Simulation summary

DFT-r2SCAN predicts that Ba$_4$Se$_3$Te (I4/mmm) (remark: without LO-TO splitting) has an ω$_{max}$(Γ) of 130 1/cm.
HSE06+D3(BJ) gives SbSeBr (antimony selenobromide) (R3m) a heat of formation of -0.51 eV/atom.
DFT-PBEsol predicts that Ru$_3$Cu$_3$NbTa$_2$Ti$_3$ (Cmm2) has a softest optical mode frequency at q = 0 (negative if unstable) of 66.64 1/cm.
r2SCAN-L predicts that AgY$_2$O$_2$ (Fmmm) has a N(E) within ~0.4 eV of E$_F$ of 0.198 states/eV per atom.
DFT-PBEsol predicts that Cu$_2$Mg$_2$Ba (I4/mmm) has a K$_0$ of 42 GPa.
PET-OMat-S (machine-learned potential) gives Mg$_2$STe (P3m1) (-1% axial strain in the [0001] direction) (remark: without LO-TO splitting) an ω$_{max}$(Γ) of 363 1/cm.
DFT-PBEsol gives AuO (P4$_2$/mmc) a N(E) within ~0.2 eV of E$_F$ of 0.371 states/eV per atom, a Fermi velocity averaged over the Fermi surface of 4.250 10⁵ m/s, a shear modulus (VRH average) of 12.37 GPa, a Young's modulus (Voigt–Reuss–Hill average) of 36.11 GPa, a C$_{11}$ of 183.4 GPa and a C$_{12}$ of 112.1 GPa.
DFT-r2SCAN predicts that MgTe (magnesium telluride) (R3m) (-1% (0001) biaxial strain) has a lattice strain Δd/d$_0$ of the (0001) planes of 0.805 %.
PET-MAD-S 1.6 (machine-learned potential) gives TiZr$_2$HfN$_4$ (P$\bar{6}$m2) a softest optical mode frequency at q = 0 (negative if unstable) of 116.7 1/cm.
optB86b-vdW predicts that Cd4SnS4Te (R3m) has a N(E) within ~0.2 eV of E$_F$ of 0.137 states/eV per atom.
r2SCAN+rVV10 predicts that SnSi$_5$P$_6$ (Cm) has a hole effective mass (harmonic mean over directions) of 0.394 m_e, a highest Γ-point phonon frequency of the simulation cell of 533.9 1/cm and an energy of mixing ΔE$_{mix}$ (reference states: SnP and SiP, both in space group R3m) of 22.81 meV atom⁻¹.
DFT-HSE06 predicts that PtIr$_4$ (I4/m) has a mean atomic volume of 14.2 A^3/atom.
DFT-PBEsol gives Cu2ZnSnSe3Te (Cm) (+1.2% biaxial strain in the (001) plane) a softest optical mode frequency at q = 0 (negative if unstable) of 53.46 1/cm.
DFT (LDA) predicts that V2WMo (Fm-3m) (at 3 GPa) has a softest optical mode frequency at q = 0 (negative if unstable) of 202.4 1/cm.
r2SCAN+D3(BJ) predicts that NbZrHf$_2$N$_4$ (Pmmm) has a mean atomic volume of 11.4 A^3/atom.
PBEsol+DMFT gives pyrite iron(II) disulfide (under an applied pressure of 5 GPa) a largest local d moment surviving at long times in the paramagnet of 0.000 μ_B and a maximum equal-time d-shell moment of 1.427 μ_B.